First-principles data

DFT-HSE06 run on half-Heusler PtGdSb, (111) facet, Sb-terminated, with Pt beneath, from the bulk band edges finished: valence band maximum below the vacuum level = 5.1 eV
DFT-HSE06 run on wurtzite aluminum arsenide, point defect Al_{i} (remark: further charges may be stable) finished: (+2/+1) double donor level above the valence band = 0.50 eV, (+2/+1) double donor level below the conduction band = 1.89 eV, (+1/0) donor level above the valence band = 2.35 eV, (+1/0) donor level below the conduction band = 0.04 eV